Simulation summary

## α-gallium nitride, Cl$_\text{N}$ center
DD-RSH-CAM results
shortest Cl–Ga bond length, q = +2: 2.34 Å
magnitude of the Cl displacement from its lattice site for defect charge +2: 0.06 Å